First-principles data

Task: estimate the the study of doping limits (r2SCAN+rVV10, against HSE06's band edges) result for Zn3BeTe4 (P-43m, no. 215).
Answer: n-type dopability limit below the conduction-band minimum (CBM) 1.06 eV and p-type Fermi-level pinning energy above the valence-band maximum -0.69 eV

Task: estimate the the study of doping limits (r2SCAN+rVV10, against HSE06's band edges) result for ScInTe3 (Cmc21, no. 36).
Answer: n-type dopability limit below the conduction-band minimum (CBM) 0.02 eV, p-type Fermi-level pinning energy above the valence-band maximum -0.22 eV and larger of the doping-limit offsets EC − E_lim(n) and E_lim(p) − EV 0.02 eV